r²SCAN+rVV10 predicts that CaPb3Mo2O10 [Pmm2] has a Ca–neighbour distance averaged over the 4 closest atoms of 2.287 Å.